Computed values

Q: What does PBEsol+SOC give for CoCaSb2 (P4/nmm, No. 129)?
A: The net spin moment is 0.14 μB/atom.

Task: estimate the r2SCAN meta-GGA result for Fe7Pd (I4/mmm).
Answer: net spin moment 2.48 μB/atom

Q: What does r2SCAN meta-GGA give for Fe5Te4 (I4/m)?
A: The net spin moment is 1.51 μB/atom.

Q: What does DFT (PBEsol) give for VHfRu2N4 (R3m, No. 160)?
A: The net spin moment is 0.12 μB/atom.

Q: What does PBEsol+SOC give for AlNiIrCo (Pmmm, No. 47)?
A: The net spin moment is 0.35 μB/atom.

Task: estimate the HSE06 hybrid DFT result for Ag6Au2Fe (C2/m, No. 12).
Answer: net spin moment 0.40 μB/atom

Task: estimate the r2SCAN+SOC result for InFeRh4Al2 (P4/mmm) (remark: not the ground state).
Answer: net spin moment 0.56 μB/atom

Task: estimate the r2SCAN meta-GGA result for Al4Co5Mn (P4/mmm, No. 123) (at 5 gigapascals).
Answer: net spin moment 0.47 μB/atom

Task: estimate the r2SCAN+rVV10 result for AlCr2YO6 (R3, No. 146) (R3-type order, 12% pairs of dissimilar atoms) (remark: not the ground state).
Answer: net spin moment 0.60 μB/atom

Task: estimate the SOGGA result for Li2Ce2O2TeS (Imma, No. 74).
Answer: net spin moment 0.25 μB/atom

Q: What does DFT (PBEsol) give for RuMn (Imma, No. 74)?
A: The net spin moment is 1.28 μB/atom.

Q: What does DFT-LDA give for Ga5NiMn4 (P4/mmm, No. 123)?
A: The net spin moment is 0.96 μB/atom.

Q: What does PBEsol+U give for Sr2NiTeO6 (Immm) (spins up-up-down)?
A: The net spin moment is 0.07 μB/atom.

Q: What does DFT (PBEsol) give for GaMn4Ge3 (R3, No. 146) (+3.6% isotropic strain within the (10-10) plane)?
A: The net spin moment is 0.91 μB/atom.

Task: estimate the DFT-LDA result for PdMnP (Pmmn, No. 59) (moments alternating up-down-up-down).
Answer: net spin moment 0.00 μB/atom

Q: What does r2SCAN meta-GGA give for AgCo (R-3m, No. 166) (+1.6% isotropic strain within the (0001) plane)?
A: The net spin moment is 0.94 μB/atom.

Q: What does DFT (PBEsol) give for CoMn3Y2Ge4 (P-4m2, No. 115)?
A: The net spin moment is 0.64 μB/atom.

Task: estimate the M06-SX result for SrFeAlSe4 (P4/nbm).
Answer: net spin moment 0.71 μB/atom

Task: estimate the HSE06 hybrid DFT result for Fe3YBa2O8 (P4/mmm, No. 123) (-1.5% isotropic strain within the (100) plane).
Answer: net spin moment 1.07 μB/atom

Q: What does r2SCAN meta-GGA give for Co4Ta (I4/m, No. 87)?
A: The net spin moment is 1.15 μB/atom.

Task: estimate the vdW-DF-cx result for Ni2Fe2Co3Mn (P-4m2, No. 115) (remark: not the ground state).
Answer: net spin moment 1.33 μB/atom

Task: estimate the r2SCAN meta-GGA result for NiK2Cl4 (I4/mmm, No. 139).
Answer: net spin moment 0.29 μB/atom

Task: estimate the HSE06 hybrid DFT result for PdMnFe2 (Fm-3m, No. 225) (at 10 gigapascals).
Answer: net spin moment 2.56 μB/atom

Q: What does AK13 give for Ba2CuSi2O7 (P-421m) (at 4 GPa)?
A: The net spin moment is 0.08 μB/atom.

Task: estimate the r2SCAN meta-GGA result for AmRbO2F2 (R-3m, No. 166) (+2.25% isotropic strain within the (11-20) plane).
Answer: net spin moment 0.67 μB/atom

Task: estimate the MVS result for Mn2GeBr6 (C2/m, No. 12).
Answer: net spin moment 1.11 μB/atom

Q: What does EV93 give for Pt2Co3Fe3 (Pmm2, No. 25)?
A: The net spin moment is 1.82 μB/atom.

Task: estimate the DFT-LDA result for Co4UB (P6/mmm, No. 191) (remark: doubtful).
Answer: net spin moment 0.12 μB/atom

Task: estimate the r2SCAN+SOC result for NiCuRb2Cl6 (P-3m1, No. 164).
Answer: net spin moment 0.30 μB/atom

Task: estimate the HSE06 hybrid DFT result for Ir5Ni7 (P3m1) (remark: doubtful).
Answer: net spin moment 0.80 μB/atom

Task: estimate the BEEF-vdW result for Al4Co5Ti3 (Pmm2, No. 25).
Answer: net spin moment 0.08 μB/atom

Q: What does MVS give for Mn2AlB2 MAB phase (Cmmm) (+2% uniaxial strain along [001])?
A: The net spin moment is 0.91 μB/atom.